Calculated properties

[r2SCAN with a full core hole] In-Ga-O in the amorphous phase (In:Ga at. ratio 3:1), O atom (of a hydroxyl; neighbours Ga at 1.97 Å (which has 5 O), In at 2.13 Å (4 O), In at 2.60 Å (6 O); H at 0.988 Å; 0.99 Å from the defect) at interstitial H (charge +1; as a hydroxyl; nearest metals Ga at 2.5 Å, In at 2.6 Å, In at 2.9 Å, In at 3.0 Å and In at 3.1 Å), 1 eV broadening, energies calibrated against the measured ZnO peak (remark: such values missed their lab check; a learned potential made the glass): O K-edge absorption threshold (taken at a cross-section of 0.25 Mb) = 533.43 eV, O K-edge absorption centroid position in the 528–548 eV window = 539.38 eV, position of the 1st of 3 absorption peaks at the O K edge = 535.5 eV, photon energy of O K-edge absorption peak 2 of 3 = 537.9 eV, O K-edge XAS peak energy E_peak (3rd of 3) = 542.1 eV
[HSE06 ΔSCF on r2SCAN geometries] amorphous In-Ga-Zn oxide (In:Ga:Zn = 1:2:1), O atom (of a hydroxyl; neighbours Ga at 1.89 Å (which has 5 O), Zn at 2.00 Å (4 O); H at 0.976 Å; 0.98 Å from the defect) at interstitial H (charge +1; as a hydroxyl; nearest metals Ga at 2.4 Å, Zn at 2.6 Å, Ga at 2.7 Å, Ga at 3.3 Å and In at 3.4 Å) (remark: a learned potential made the glass; without the cell's charged background, about 0.2 eV higher per unit of positive charge): ΔE_B(O 1s) with respect to the pristine-film O average = 2.02 eV